compound & space group & method & result & measured \\
\hline
K2PdTe3O12 & R-3m & r2SCAN & shear modulus 82.2 GPa; E-modulus 199 GPa; Poisson's ratio ν 0.21; crystal density 4.94 g cm⁻³; bulk modulus of elasticity 114 GPa; Ranganathan–Ostoja-Starzewski anisotropy index 0.19 & - \\
CaCd2Br6 & C2/m & r2SCAN & r²SCAN bandgap excluding SOC 3.60 eV & - \\
rhombohedral RbEuS2 (rubidium europium sulfide) & R-3m & r2SCAN+rVV10 & elastic tensor component C11 76.3 GPa; elastic tensor component C12 21.6 GPa; elastic tensor component C13 26.6 GPa; elastic tensor component C33 67.6 GPa; elastic tensor component C44 24.8 GPa; elastic tensor component C14 10.0 GPa & - \\
tetragonal Ce-Mg compound CeMg & P4/mmm & r2SCAN & average QTAIM charge of Ce 0.53 e; average QTAIM charge of Mg -0.53 e & - \\
monoclinic K3Ni2O6Sb & C2/m & r2SCAN+U & formation energy per atom -1.61 eV atom⁻¹ & - \\
tetragonal FeInO6Te & P42nm & r2SCAN+U shifted to the HSE06 gap & ordinary refractive index at 589 nm 2.08; refractive index along the c axis at 589 nm 2.17 & - \\
trigonal Li2MnO2 (lithium manganese oxide) & P-3m1 & r2SCAN+U & mean Li Bader volume 2.8 Å^3; mean Mn Bader volume 9.9 Å^3; mean O Bader volume 15.2 Å^3 & - \\
orthorhombic Y-Ni-Cu compound Y6NiCu2 & Immm & r2SCAN & ρλ figure of merit along the worst transport axis 44.1 ×10⁻¹⁶ Ω m²; current spin polarization -1 % & - \\
CuMgPtO4 & Imma & r2SCAN & formation energy per atom -1.30 eV atom⁻¹ & - \\
Na2TbWO4(PO4) & Ibca & r2SCAN & per-atom electron population of the occupied Tb(5d) states 1.2; centroid of the occupied Tb 5d PDOS (E_VBM = 0) -2.92 eV; per-atom electron population of the occupied W(5d) states 3.2; centroid of the occupied W 5d PDOS (E_VBM = 0) -3.15 eV; per-atom electron population of the occupied P(3p) states 1.0; centroid of the occupied P 3p PDOS (E_VBM = 0) -4.65 eV & - \\
monoclinic NbMo2Te6 (niobium molybdenum telluride) & C2/m & r2SCAN+rVV10 & per-atom electron population of the occupied Te(5p) states 4.1; Te 5p-band center vs. EF (occupied states) -3.36 eV & - \\
Y3MnO7 & C2221 & r2SCAN+U & Pugh's ductility index (B/G) 1.84; longitudinal sound velocity 7.19 km s⁻¹; transverse sound velocity 4.04 km s⁻¹; average elastic wave velocity vm 4.49 km s⁻¹; Debye temp. 575 K; theoretical minimum κL 1.6 W/(m K) & - \\
orthorhombic Sr2YFeO5 (strontium yttrium iron oxide) & Cmc21 & r2SCAN+U shifted to the HSE06 gap & refractive index along the a axis at 589 nm 1.99; index of refraction along b at a wavelength of 589 nm 1.96; refractive index along the c axis at 589 nm 1.96 & - \\
triclinic C14H26Cu2N4O10 & P-1 & r2SCAN+rVV10 shifted to the HSE06 gap & 589 nm refractive index along an indicatrix axis inclined at 33° to a 1.55; refractive index at 589 nm in a direction 27° from the b axis 1.68; refractive index at 589 nm at 43° to the c axis 1.72 & - \\
orthorhombic Ti-V-Ru compound TiV5Ru6 & Immm & r2SCAN+SOC & m_orb(Ti) for M ∥ c -0.002 μB; orbital moment μL of Ti for spins parallel to the a axis -0.003 μB & - \\
tetragonal Ca-Mg-Zn-Al compound Ca2MgZn4Al3 & P-4m2 & r2SCAN & 400–700 nm absorption cross section per volume of a sphere in water in the small-particle limit 16 μm²/μm³; 700–1350 nm absorption cross section per volume of a sphere in water in the small-particle limit 5.9 μm²/μm³ & - \\
C11b molybdenum digermanide & - & r2SCAN & dNN(Ge–Ge) 2.65 angstrom; nearest-neighbour bond length d(Mo–Ge) 2.69 angstrom & - \\
tetragonal Co-Rh-Al compound CoRh4Al5 & P4/mmm & r2SCAN & unscreened intraband plasma energy 4.29 eV; smallest eigenvalue of the unscreened plasma frequency tensor 3.71 eV; lowest plasmon excitation energy 20.05 eV; opaque-surface solar absorptance α_sol 47 %; T_vis of a 10 nm film 32 %; hyperbolic bandwidth 0.00 eV & - \\
LaPd2GeP & I4mm & r2SCAN & formation energy per atom -1.00 eV atom⁻¹ & - \\
tetragonal Sr2LaFe2O7 (strontium lanthanum iron oxide) & I4/mmm & r2SCAN+U & per-atom electron population of the occupied La(5d) states 1.1; La 5d-band center vs. EF (occupied states) -3.75 eV; per-atom electron population of the occupied La(4f) states 0.2; La 4f-band center vs. EF (occupied states) -2.80 eV; per-atom electron population of the occupied Fe(3d) states 5.6; Fe 3d-band center vs. EF (occupied states) -6.49 eV & - \\
triclinic C20H18N4 & P-1 & r2SCAN+rVV10 & formation energy per atom 0.02 eV atom⁻¹ & - \\
tetragonal Fe-Pd-Pt compound Fe3Pd12Pt & P4/mmm & r2SCAN & plasma frequency 4.94 eV; root mean square (RMS) electron velocity on the Fermi surface 4.29 ×10⁵ m/s; resistivity–mean free path product (ρλ) 11.9 ×10⁻¹⁶ Ω m²; minimum plasma frequency 4.64 eV; largest principal value of ωp 5.08 eV; figure of merit ρλ along the optimal transport axis 10.7 ×10⁻¹⁶ Ω m² & - \\
monoclinic RbPuCl5 (rubidium plutonium chloride) & C2/c & r2SCAN+U & magnetization M 0.57 μ_B/atom & - \\
Ba2Ce(CO3)3F & P21/m & r2SCAN+U & energy above the convex hull 0.0 meV/atom; crystal density 4.71 g cm⁻³ & density 4.7 g/cm³ (kukharenkoite-(Ce)) \\